Calculated properties

BeS in P63mc
functional: DFT-HSE06
ε_∞: 4.90
index of refraction: 2.21
double refraction: 0.006
normal-incidence reflectance below the band gap: 0.143
electronic polarizability: 3.89 Å³ per formula unit

BaAgSb in No. 194
functional: DFT-HSE06
ε_∞: 11.5
index of refraction: 3.39
double refraction: 0.658
normal-incidence reflectance below the band gap: 0.296
electronic polarizability: 17.3 Å³ per formula unit

Sm₃NiAlS₇ in No. 173
functional: r2SCAN and HSE06
ε_∞: 6.38
lattice contribution to the permittivity ε_latt: 8.21
index of refraction: 2.53
double refraction: 0.027
normal-incidence reflectance below the band gap: 0.187
electronic polarizability: 38.9 Å³ per formula unit

BaCaAuBi in No. 216
functional: r2SCAN and r2SCAN+rVV10
ε_∞: 22.3
lattice contribution to the permittivity ε_latt: 14.0
index of refraction: 4.72
double refraction: 0.000
normal-incidence reflectance below the band gap: 0.423
electronic polarizability: 26.2 Å³ per formula unit

C14H18O12S2Zn in P-1
functional: r2SCAN and r2SCAN+rVV10
ε_∞: 2.93
lattice contribution to the permittivity ε_latt: 1.50
index of refraction: 1.71
double refraction: 0.333
normal-incidence reflectance below the band gap: 0.069
electronic polarizability: 40.0 Å³ per formula unit

anhydrite II (CaSO₄)
functional: DFT-HSE06
ε_∞: 2.52
index of refraction: 1.59
double refraction: 0.052
normal-incidence reflectance below the band gap: 0.051
electronic polarizability: 6.10 Å³ per formula unit
measured: electronic permittivity 2.5 (anhydrite, polycrystal, at optical frequencies), refractive index 1.58 (anhydrite, at 589 nm, single value), size of the birefringence 0.043 (anhydrite, single crystal, at 589 nm, maximum birefringence)

Ga₂CrSbO₈ in No. 65
functional: r2SCAN+U and HSE06
ε_∞: 5.91
lattice contribution to the permittivity ε_latt: 42.7
index of refraction: 2.43
double refraction: 0.503
normal-incidence reflectance below the band gap: 0.174
electronic polarizability: 18.1 Å³ per formula unit

PtSnSe in P213
functional: DFT-HSE06
ε_∞: 20.1
index of refraction: 4.48
double refraction: 0.000
normal-incidence reflectance below the band gap: 0.403
electronic polarizability: 13.0 Å³ per formula unit

Zn₃O(SO₄)₂ in No. 11
functional: DFT-HSE06
ε_∞: 2.69
index of refraction: 1.64
double refraction: 0.018
normal-incidence reflectance below the band gap: 0.059
electronic polarizability: 14.9 Å³ per formula unit

SrZr4(AsO4)6 in R-3
functional: DFT-r2SCAN
ε_∞: 3.05
lattice contribution to the permittivity ε_latt: 8.41
index of refraction: 1.75
double refraction: 0.002
normal-incidence reflectance below the band gap: 0.074
electronic polarizability: 54.5 Å³ per formula unit

Gd3CuO6 in P-1
functional: DFT-HSE06
ε_∞: 4.71
index of refraction: 2.17
double refraction: 0.371
normal-incidence reflectance below the band gap: 0.136
electronic polarizability: 17.6 Å³ per formula unit

Y2Zr8O19 in P-4m2
functional: DFT-r2SCAN
remark: has imaginary modes
ε_∞: 4.94
index of refraction: 2.22
double refraction: 0.081
normal-incidence reflectance below the band gap: 0.144
electronic polarizability: 46.3 Å³ per formula unit
highest longitudinal-optic (LO) polar mode frequency: 704 1/cm
measured: Zr0.8Y0.2O1.9 (alloy, Fm-3m): refractive index 1.93 (film, visible range, approximate, packing density about 0.90, transmittance and reflectance fit)